With MACE-MPA-0 (machine-learned potential), we obtain for LiZn₇ in P6̄m2, #187 a minimum optical phonon frequency ω_min at the Γ point (imaginary modes negative) of 31.93 cm^-1. Calculations on hexagonal gallium nitride (-2% biaxial strain in the (0001) plane) with Stillinger-Weber (force field) yield a minimum optical phonon frequency ω_min at the Γ point (imaginary modes negative) of 172.8 cm^-1. With HSE03, we obtain for TiO2(B) in C2/m a calculated band-gap energy of 4.14 eV. In the lab, it shows a band gap of 3.0 eV (TiO2 (B), n-type). With LDA, we obtain for fluorite-type AuIn₂ a minimum optical phonon frequency ω_min at the Γ point (imaginary modes negative) of 120.6 cm^-1. With PBEsol, we obtain for MoPt2-type VNi₂ (+1.5% uniaxial strain along [100]) a maximum first-shell bond length around vanadium of 2.535 Å and a ⟨ε⊥⟩ of -0.502 %. With MACE-MPA-0 (machine-learned potential), we obtain for KLiNb₂S₆ in R32, #155 a minimum optical phonon frequency ω_min at the Γ point (imaginary modes negative) of -143.1 cm^-1. Calculations on strontium titanate in P6₃/mmc, #194 with PBE0 yield a calculated band-gap energy of 4.02 eV. When SrTiO3 (Pm-3m) is measured, the band gap is 3.2 eV (bulk). With PBE, we obtain for Nb4CN3 in Pm-3m a formation energy per atom of -0.91 eV/atom. With HSEsol, we obtain for Sn₂GeSe₆ in P3̄1m, #162 (at 4.5 GPa) a calculated band-gap energy of 0.00 eV. With LDA, we obtain for CuAlI₃Br in Cm, #8 an average volume per atom of 28.5 Å³/atom. With HSE06@PBE, we obtain for B₄SbP₃ in P4̄3m, #215 (+3% biaxial strain in the (110) plane, other dimensions held) a calculated minimum vertical band gap of 1.390 eV. With PBE, we obtain for Hf₂ZrNb₂N₅ in I4mm, #107 a formation energy per atom of -1.47 eV/atom.